Simulation summary

1. 2H-WTe2 in P63/mmc: GLLB-SC calculated min. direct gap 1.217 eV